Relaxed structures from a DFT study of O on C's site at the Frank partial of interstitial type in C (Fd-3m)

They can include metastable forms and reference structures, such as a clean host or a free molecule. Learned potentials proposed many of the starting structures, and made any amorphous part.

The defect in the dipole's cell (C623O, charge +1, net moment 1 μB), relaxed in r2SCAN:
624
Lattice="13.1884 -13.3421 0.0001 13.2961 13.3421 0.0001 0 0 10.0687" pbc="T T T"
C 16.674 -8.154 0.005
C 16.702 -6.627 0.029
C 12.28 -6.465 0.006
C 9.33 -6.065 0
C 13.755 -5.966 0.02
C 9.312 -4.502 0.024
C 13.762 -4.431 0.044
C 10.789 -3.916 0.041
C 18.376 2.29 0.01
C 15.327 2.361 0.05
C 15.318 3.934 0.028
C 12.338 4.426 0.042
C 16.793 4.54 0.008
C 12.348 5.966 0.019
C 13.824 6.472 0.002
C 9.406 6.626 0.033
C 9.433 8.154 0.012
C 18.185 -6.255 0.054
C 18.209 -4.691 0.072
C 19.682 -4.324 0.087
C 15.251 -3.969 0.059
C 19.744 -2.739 0.107
C 15.26 -2.42 0.082
C 10.78 -2.346 0.071
C 16.737 -1.968 0.1
C 7.78 -1.94 0.079
C 12.285 -1.819 0.076
C 16.681 -0.407 0.089
C 12.296 -0.251 0.098
C 13.794 0.256 0.086
C 13.817 1.825 0.066
C 9.319 1.923 0.121
C 10.821 2.39 0.089
C 6.369 2.743 0.091
C 10.842 3.955 0.061
C 6.423 4.322 0.072
C 7.898 4.689 0.069
C 7.924 6.252 0.055
O 18.035 -0.075 0.154
C 9.326 0.307 0.184
C 7.85 -0.163 0.29
C 5.33 -0.899 1.007
C 3.875 -0.72 1.074
C 22.23 -0.71 1.119
C 3.865 0.715 1.096
C 22.196 0.725 1.099
C 20.714 0.895 1.053
C 2.529 1.26 1.147
C 12.991 -12.576 1.165
C 15.847 -10.583 1.208
C 11.581 -10.529 1.197
C 13.005 -10.008 1.209
C 8.633 -8.693 1.221
C 13.012 -8.494 1.235
C 10.09 -8.067 1.233
C 14.474 -8.013 1.249
C 7.137 -6.294 1.239
C 7.116 -4.741 1.242
C 4.12 -3.131 1.189
C 21.954 -3.116 1.242
C 23.447 -2.754 1.217
C 5.549 -2.385 1.181
C 23.569 -1.253 1.157
C 24.903 1.277 1.163
C 20.538 2.407 1.19
C 4.155 3.115 1.225
C 21.98 3.146 1.197
C 19 4.786 1.24
C 18.976 6.333 1.239
C 16.035 6.556 1.249
C 16.015 8.085 1.228
C 13.093 8.501 1.234
C 17.472 8.715 1.216
C 13.098 10.016 1.208
C 14.519 10.54 1.192
C 14.489 12.075 1.155
C 13.107 12.585 1.165
C 17.394 -8.727 1.261
C 18.912 -6.854 1.313
C 10.071 -6.535 1.255
C 14.491 -6.491 1.274
C 15.978 -6.059 1.292
C 11.541 -5.965 1.269
C 20.414 -4.941 1.32
C 15.999 -4.508 1.316
C 11.534 -4.418 1.295
C 17.494 -4.089 1.338
C 8.566 -4.031 1.286
C 13.025 -3.899 1.307
C 8.534 -2.415 1.327
C 13.03 -2.344 1.331
C 14.535 -1.852 1.34
C 10.033 -1.831 1.341
C 14.539 -0.274 1.345
C 16.032 0.23 1.338
C 11.564 1.848 1.346
C 16.087 1.843 1.292
C 13.073 2.347 1.325
C 17.589 2.469 1.278
C 13.08 3.903 1.302
C 8.62 4.092 1.336
C 17.54 4.087 1.278
C 14.572 4.429 1.285
C 10.109 4.509 1.316
C 5.697 4.934 1.31
C 14.566 5.976 1.264
C 10.132 6.059 1.293
C 11.616 6.495 1.274
C 7.197 6.848 1.316
C 11.633 8.017 1.251
C 8.715 8.725 1.271
C 17.523 -2.484 1.379
C 10.06 -0.233 1.404
C 11.556 0.276 1.369
C 7.085 2.095 1.42
C 8.583 2.5 1.372
C 19.038 -2.084 1.496
C 7.12 0.437 1.663
C 19.152 -0.547 2.089
C 5.731 -0.065 2.157
C 20.438 0.056 2.296
C 4.634 1.049 2.344
C 13.667 -12.064 2.426
C 3.355 -2.726 2.435
C 3.248 -1.24 2.364
C 21.513 -1.053 2.394
C 1.858 -0.751 2.401
C 24.253 -0.75 2.418
C 1.851 0.757 2.409
C 24.238 0.76 2.41
C 22.844 1.25 2.384
C 22.746 2.738 2.444
C 12.435 12.072 2.427
C 13.709 -10.526 2.462
C 10.862 -10.034 2.461
C 15.153 -10.046 2.472
C 10.835 -8.529 2.486
C 15.191 -8.547 2.502
C 16.674 -8.154 2.522
C 12.285 -7.987 2.499
C 7.869 -6.735 2.499
C 16.703 -6.627 2.547
C 12.283 -6.461 2.523
C 9.329 -6.07 2.518
C 13.761 -5.96 2.537
C 9.311 -4.504 2.541
C 6.38 -4.313 2.489
C 6.321 -2.756 2.476
C 21.26 -2.526 2.508
C 4.862 2.52 2.478
C 19.786 2.774 2.477
C 15.322 3.929 2.544
C 19.73 4.34 2.49
C 16.796 4.534 2.533
C 21.188 5.068 2.486
C 12.348 5.966 2.536
C 16.778 6.096 2.513
C 13.824 6.471 2.519
C 9.407 6.625 2.55
C 18.241 6.763 2.496
C 13.821 7.997 2.497
C 9.436 8.152 2.529
C 18.216 8.297 2.483
C 10.917 8.55 2.506
C 15.269 8.543 2.482
C 10.955 10.05 2.479
C 15.24 10.046 2.455
C 12.396 10.533 2.463
C 18.186 -6.256 2.57
C 18.213 -4.693 2.589
C 13.77 -4.42 2.561
C 19.694 -4.34 2.605
C 15.268 -3.951 2.577
C 10.79 -3.916 2.558
C 15.288 -2.383 2.602
C 10.78 -2.346 2.589
C 7.78 -1.94 2.597
C 16.796 -1.911 2.624
C 12.288 -1.818 2.594
C 12.302 -0.251 2.615
C 16.775 -0.287 2.62
C 13.809 0.256 2.605
C 18.183 0.289 2.606
C 13.824 1.824 2.582
C 9.319 1.923 2.639
C 18.326 1.969 2.552
C 10.822 2.39 2.606
C 15.338 2.354 2.564
C 6.369 2.742 2.608
C 10.843 3.955 2.578
C 6.423 4.322 2.589
C 12.338 4.425 2.559
C 7.899 4.688 2.586
C 7.925 6.25 2.572
C 19.762 -2.781 2.651
C 9.327 0.307 2.702
C 7.85 -0.163 2.808
C 5.329 -0.899 3.524
C 3.874 -0.72 3.591
C 3.864 0.715 3.614
C 22.249 0.727 3.634
C 20.799 0.9 3.577
C 12.993 -12.576 3.683
C 15.846 -10.583 3.725
C 11.584 -10.529 3.714
C 13.006 -10.008 3.726
C 8.635 -8.697 3.738
C 10.091 -8.067 3.75
C 4.12 -3.131 3.706
C 23.457 -2.758 3.738
C 5.548 -2.385 3.698
C 23.595 -1.259 3.684
C 22.273 -0.713 3.651
C 2.529 1.26 3.665
C 24.907 1.277 3.681
C 20.559 2.396 3.707
C 4.155 3.115 3.742
C 21.986 3.145 3.715
C 16.015 8.084 3.745
C 17.472 8.715 3.733
C 13.099 10.016 3.726
C 14.52 10.54 3.709
C 14.489 12.075 3.673
C 13.108 12.585 3.683
C 17.394 -8.727 3.778
C 13.013 -8.493 3.752
C 14.474 -8.012 3.766
C 18.913 -6.855 3.831
C 10.072 -6.536 3.772
C 14.492 -6.49 3.791
C 7.135 -6.299 3.756
C 15.978 -6.058 3.808
C 11.542 -5.964 3.786
C 20.418 -4.948 3.84
C 7.115 -4.744 3.759
C 16.001 -4.507 3.832
C 11.536 -4.417 3.811
C 8.566 -4.033 3.803
C 13.03 -3.895 3.824
C 21.964 -3.121 3.763
C 8.534 -2.416 3.844
C 13.036 -2.34 3.847
C 16.079 1.843 3.835
C 13.076 2.347 3.842
C 17.574 2.432 3.819
C 13.081 3.902 3.819
C 17.546 4.056 3.789
C 14.573 4.426 3.802
C 10.11 4.509 3.833
C 18.994 4.767 3.756
C 5.697 4.934 3.827
C 14.566 5.975 3.78
C 10.132 6.059 3.811
C 18.974 6.324 3.754
C 11.616 6.494 3.792
C 16.035 6.555 3.766
C 7.199 6.845 3.835
C 11.634 8.016 3.769
C 13.093 8.501 3.751
C 8.72 8.721 3.79
C 17.492 -4.093 3.853
C 17.532 -2.495 3.892
C 10.034 -1.831 3.858
C 14.547 -1.842 3.858
C 14.557 -0.269 3.869
C 10.061 -0.234 3.921
C 16.058 0.249 3.881
C 11.559 0.276 3.886
C 11.566 1.848 3.863
C 7.085 2.095 3.937
C 8.583 2.5 3.889
C 8.62 4.092 3.853
C 19.046 -2.134 3.985
C 7.119 0.437 4.18
C 19.105 -0.542 4.319
C 5.73 -0.065 4.674
C 20.417 0.039 4.738
C 13.667 -12.064 4.945
C 3.248 -1.239 4.882
C 21.506 -1.056 4.897
C 1.858 -0.751 4.919
C 24.261 -0.751 4.944
C 1.851 0.757 4.927
C 24.25 0.76 4.936
C 4.634 1.049 4.861
C 22.864 1.251 4.911
C 13.709 -10.526 4.979
C 10.865 -10.033 4.979
C 15.153 -10.046 4.99
C 10.837 -8.528 5.003
C 15.191 -8.547 5.019
C 16.674 -8.154 5.039
C 12.286 -7.987 5.016
C 7.868 -6.737 5.014
C 12.283 -6.461 5.04
C 9.329 -6.07 5.034
C 6.38 -4.314 5.005
C 6.321 -2.757 4.992
C 3.354 -2.725 4.952
C 21.259 -2.528 5.02
C 4.862 2.519 4.995
C 22.752 2.739 4.964
C 19.787 2.771 4.993
C 19.73 4.335 5.004
C 16.798 4.522 5.045
C 21.188 5.067 5.002
C 16.779 6.09 5.026
C 13.824 6.471 5.036
C 18.241 6.759 5.011
C 13.821 7.997 5.014
C 9.437 8.151 5.048
C 18.216 8.296 4.998
C 10.918 8.549 5.026
C 15.269 8.544 4.998
C 10.957 10.048 5
C 15.24 10.046 4.972
C 12.398 10.533 4.983
C 12.44 12.071 4.951
C 16.702 -6.628 5.063
C 18.185 -6.257 5.087
C 13.76 -5.961 5.054
C 18.212 -4.695 5.106
C 9.311 -4.504 5.057
C 13.77 -4.42 5.078
C 19.692 -4.339 5.122
C 15.267 -3.953 5.093
C 10.79 -3.916 5.075
C 15.288 -2.387 5.118
C 10.781 -2.346 5.105
C 7.78 -1.941 5.113
C 16.792 -1.922 5.146
C 12.289 -1.817 5.11
C 12.303 -0.25 5.131
C 13.811 0.258 5.124
C 13.822 1.825 5.103
C 18.336 1.964 5.089
C 10.822 2.39 5.123
C 15.33 2.356 5.091
C 6.369 2.742 5.125
C 15.32 3.927 5.064
C 10.843 3.954 5.095
C 6.423 4.321 5.106
C 12.338 4.425 5.076
C 7.899 4.688 5.104
C 12.348 5.966 5.053
C 7.925 6.249 5.09
C 9.408 6.624 5.068
C 19.754 -2.772 5.162
C 16.789 -0.305 5.18
C 9.326 0.307 5.218
C 9.319 1.923 5.155
C 7.85 -0.163 5.324
C 18.258 0.168 5.292
C 5.329 -0.899 6.041
C 3.875 -0.72 6.109
C 3.864 0.715 6.131
C 22.232 0.727 6.141
C 20.779 0.904 6.078
C 12.993 -12.576 6.205
C 15.846 -10.584 6.242
C 11.584 -10.529 6.233
C 13.006 -10.008 6.244
C 4.12 -3.13 6.223
C 5.548 -2.385 6.215
C 23.581 -1.256 6.203
C 22.25 -0.711 6.164
C 2.529 1.26 6.182
C 24.908 1.277 6.204
C 20.558 2.399 6.221
C 21.985 3.146 6.231
C 17.472 8.715 6.248
C 13.099 10.016 6.245
C 14.52 10.54 6.228
C 14.49 12.075 6.193
C 13.109 12.585 6.205
C 8.635 -8.695 6.254
C 17.393 -8.727 6.295
C 13.012 -8.494 6.269
C 10.091 -8.067 6.266
C 14.474 -8.013 6.283
C 18.912 -6.856 6.348
C 10.072 -6.535 6.288
C 14.491 -6.492 6.308
C 7.135 -6.299 6.271
C 15.976 -6.061 6.325
C 11.542 -5.964 6.303
C 7.116 -4.744 6.275
C 15.998 -4.512 6.348
C 11.536 -4.417 6.327
C 8.566 -4.033 6.32
C 13.028 -3.897 6.34
C 21.957 -3.119 6.279
C 23.451 -2.756 6.256
C 17.576 2.434 6.341
C 4.155 3.115 6.26
C 13.08 3.903 6.336
C 17.544 4.06 6.305
C 14.571 4.428 6.319
C 18.994 4.769 6.27
C 5.697 4.933 6.344
C 14.565 5.976 6.297
C 10.132 6.059 6.329
C 18.975 6.325 6.268
C 11.616 6.494 6.31
C 16.034 6.557 6.279
C 11.634 8.016 6.287
C 16.015 8.085 6.26
C 13.093 8.501 6.27
C 8.717 8.722 6.307
C 20.415 -4.946 6.356
C 17.487 -4.098 6.369
C 17.522 -2.506 6.404
C 8.533 -2.416 6.36
C 13.034 -2.342 6.363
C 10.033 -1.831 6.374
C 14.543 -1.845 6.374
C 14.55 -0.271 6.388
C 10.06 -0.234 6.437
C 16.049 0.24 6.407
C 11.556 0.275 6.402
C 11.564 1.848 6.38
C 16.078 1.842 6.357
C 13.074 2.347 6.36
C 8.583 2.5 6.406
C 8.62 4.092 6.37
C 10.109 4.509 6.351
C 7.198 6.846 6.352
C 19.021 -2.111 6.476
C 7.085 2.095 6.454
C 18.99 -0.447 6.723
C 7.119 0.437 6.697
C 5.731 -0.065 7.191
C 20.362 0.062 7.225
C 3.249 -1.24 7.399
C 21.465 -1.047 7.406
C 1.859 -0.751 7.437
C 1.851 0.757 7.445
C 4.634 1.049 7.378
C 22.841 1.25 7.428
C 13.667 -12.064 7.464
C 13.709 -10.527 7.497
C 10.862 -10.034 7.496
C 15.153 -10.047 7.507
C 10.835 -8.529 7.52
C 15.19 -8.548 7.536
C 12.284 -7.988 7.533
C 7.869 -6.734 7.53
C 6.38 -4.312 7.521
C 6.321 -2.756 7.509
C 3.355 -2.726 7.469
C 21.242 -2.521 7.532
C 24.247 -0.749 7.462
C 24.235 0.76 7.454
C 4.862 2.52 7.512
C 22.746 2.739 7.481
C 19.786 2.782 7.508
C 19.732 4.345 7.517
C 21.189 5.071 7.517
C 16.776 6.1 7.537
C 18.24 6.765 7.525
C 13.821 7.997 7.531
C 18.216 8.298 7.514
C 15.269 8.543 7.515
C 10.916 8.55 7.543
C 15.241 10.046 7.49
C 10.953 10.051 7.517
C 12.394 10.534 7.501
C 12.431 12.072 7.469
C 16.673 -8.155 7.556
C 16.701 -6.629 7.58
C 12.282 -6.463 7.557
C 18.184 -6.258 7.604
C 9.329 -6.069 7.55
C 13.758 -5.963 7.571
C 18.208 -4.698 7.621
C 9.311 -4.503 7.574
C 13.767 -4.424 7.594
C 19.684 -4.332 7.633
C 15.261 -3.958 7.609
C 10.789 -3.916 7.591
C 15.279 -2.394 7.633
C 10.779 -2.346 7.622
C 7.78 -1.94 7.63
C 12.285 -1.819 7.625
C 12.297 -0.251 7.647
C 13.797 0.255 7.638
C 13.819 1.825 7.621
C 18.33 1.985 7.613
C 10.82 2.39 7.64
C 15.332 2.357 7.61
C 6.369 2.742 7.642
C 15.318 3.933 7.58
C 10.842 3.955 7.613
C 6.423 4.322 7.624
C 12.338 4.426 7.593
C 16.792 4.544 7.553
C 7.898 4.688 7.622
C 12.348 5.966 7.57
C 7.924 6.251 7.608
C 13.824 6.471 7.553
C 9.406 6.625 7.585
C 9.434 8.153 7.565
C 19.734 -2.756 7.661
C 16.779 -1.933 7.66
C 16.762 -0.31 7.702
C 9.326 0.307 7.735
C 9.318 1.923 7.673
C 7.85 -0.163 7.841
C 18.228 0.165 7.834
C 5.33 -0.899 8.559
C 3.875 -0.72 8.626
C 3.865 0.715 8.648
C 20.733 0.91 8.608
C 12.99 -12.576 8.721
C 11.58 -10.529 8.75
C 4.12 -3.131 8.74
C 5.549 -2.385 8.732
C 23.559 -1.251 8.717
C 22.215 -0.707 8.679
C 22.196 0.728 8.659
C 2.53 1.26 8.699
C 24.901 1.277 8.719
C 20.551 2.419 8.739
C 21.981 3.15 8.747
C 14.519 10.54 8.744
C 14.488 12.075 8.709
C 13.106 12.585 8.72
C 15.847 -10.583 8.759
C 13.004 -10.009 8.761
C 8.636 -8.69 8.771
C 17.393 -8.727 8.813
C 13.011 -8.495 8.787
C 10.09 -8.066 8.783
C 14.472 -8.015 8.8
C 10.071 -6.535 8.806
C 14.488 -6.494 8.825
C 7.137 -6.293 8.788
C 15.973 -6.064 8.842
C 11.54 -5.965 8.82
C 7.116 -4.741 8.792
C 11.534 -4.419 8.845
C 8.566 -4.031 8.837
C 21.951 -3.115 8.791
C 23.443 -2.753 8.77
C 17.583 2.498 8.842
C 4.155 3.115 8.777
C 17.534 4.097 8.804
C 14.571 4.43 8.836
C 18.999 4.79 8.784
C 14.565 5.977 8.814
C 10.132 6.059 8.845
C 18.976 6.335 8.783
C 11.616 6.495 8.826
C 16.034 6.557 8.797
C 11.633 8.017 8.803
C 16.015 8.085 8.778
C 13.093 8.501 8.786
C 8.713 8.726 8.823
C 17.472 8.715 8.766
C 13.098 10.016 8.761
C 18.911 -6.854 8.865
C 20.411 -4.937 8.87
C 15.992 -4.518 8.865
C 17.482 -4.104 8.885
C 13.024 -3.901 8.857
C 17.506 -2.524 8.916
C 8.534 -2.415 8.878
C 13.028 -2.346 8.879
C 14.529 -1.855 8.889
C 10.033 -1.831 8.892
C 14.526 -0.275 8.898
C 16.009 0.221 8.91
C 11.554 0.276 8.919
C 11.562 1.849 8.897
C 16.08 1.848 8.88
C 13.071 2.348 8.877
C 8.583 2.5 8.923
C 13.079 3.904 8.854
C 8.62 4.092 8.887
C 10.109 4.51 8.868
C 5.697 4.934 8.862
C 7.196 6.85 8.869
C 19.007 -2.113 8.979
C 10.059 -0.233 8.955
C 7.085 2.095 8.971
C 18.901 -0.459 9.208
C 7.12 0.437 9.214
C 5.731 -0.065 9.708
C 20.289 0.07 9.77
C 3.249 -1.24 9.916
C 21.439 -1.047 9.927
C 4.634 1.049 9.896
C 22.83 1.25 9.939
C 13.667 -12.064 9.979
C 13.709 -10.526 10.014
C 10.859 -10.035 10.013
C 15.153 -10.046 10.024
C 10.833 -8.53 10.038
C 7.874 -6.725 10.049
C 6.38 -4.312 10.039
C 6.322 -2.756 10.027
C 3.355 -2.726 9.986
C 21.241 -2.521 10.048
C 1.859 -0.751 9.953
C 24.244 -0.749 9.971
C 1.851 0.757 9.961
C 24.229 0.76 9.967
C 4.862 2.52 10.029
C 22.74 2.739 9.997
C 19.791 2.853 10.022
C 19.757 4.388 10.037
C 21.193 5.087 10.036
C 18.241 6.764 10.045
C 13.821 7.997 10.048
C 18.217 8.298 10.033
C 15.269 8.543 10.033
C 15.24 10.046 10.007
C 10.951 10.051 10.031
C 12.393 10.534 10.015
C 12.43 12.073 9.981
C 15.191 -8.547 10.054
C 12.283 -7.989 10.05
C 16.777 6.098 10.061
C 10.915 8.551 10.058
